GaAgSeS (#9) | r2SCANh | magnetic moment: 0.00 μB per atom
vanadium sulfide (V3S4) (#176) | DFT (PBEsol) | theoretical density: 4.20 g/cm³ | energy above the lowest-energy combination of other phases: -18 meV atom⁻¹ | total DOS at the Fermi energy: 0.51 per eV per atom
intermetallic CaNi (0001) surface (#166) | DFT (r2SCAN) | workfunction: 2.86 eV
zirconium germanide (ZrGe) (#198) | DFT (r2SCAN) | theoretical density: 6.92 g/cm³ | energy above the lowest-energy combination of other phases: 319 meV atom⁻¹ | cohesion energy: 5.34 eV atom⁻¹ | total DOS at the Fermi energy: 0.76 per eV per atom
calcium yttrium platinum silicide (CaYPt4Si4) (#99), (1 0 0) face | DFT (r2SCAN) | adsorption energy of the undissociated H2S molecule with the r²SCAN meta-GGA: -0.91 eV
erbium aluminum nitride (Er3AlN) (#221) | DFT (r2SCAN) | ΔEf: -1.11 eV atom⁻¹
zinc antimonide (Zn3Sb2) (#12) | r2SCAN+rVV10 | magnetic moment: 0.00 μB per atom
Ca3CuNi4S8O32 (#2) | r2SCAN+U (remark: the magnetic order is undecided) | magnetic moment: 0.00 μB per atom
intermetallic Mg3In5 (#139) | r2SCAN+rVV10 | modulus of elasticity in shear: 17 GPa | elastic modulus: 46 GPa
holmium tin selenide (Ho4SnSe3) (#139) | r2SCAN+rVV10 | theoretical density: 8.58 g/cm³ | energy above the lowest-energy combination of other phases: 5 meV atom⁻¹ | total DOS at the Fermi energy: 0.31 per eV per atom
copper gallium selenide (CuGa5Se8) (#5) | hybrid DFT (HSE06) | calculated bandgap: 1.46 eV
Aurivillius-phase Ti4Bi4SrO15 (#36) | DFT (r2SCAN) | ΔEf: -2.53 eV atom⁻¹
BeGeN2 (#29), neutral Be vacancy defect (Vac_Be) | DFT (r2SCAN) | net moment change per monovacancy (ΔM_vac): 2 μ_B
calcium zinc phosphide (CaZn2P2) (#164) | DFT (r2SCAN) | calculated bandgap: 1.12 eV
intermetallic Nb53Cu (#221), without spin polarization | DFT (r2SCAN) | theoretical density: 8.56 g/cm³ | cohesion energy: 6.38 eV atom⁻¹ | total DOS at the Fermi energy: 1.351 per eV per atom
zirconium silicide (Zr3Si2) (#127), dilute Bi solute | DFT (PBEsol) | E_sol(Bi): 0.04 eV | enthalpy of solution of Bi at saturation: 0.93 eV | V(cell with one Bi solute) − V(pristine cell): 13.1 Å3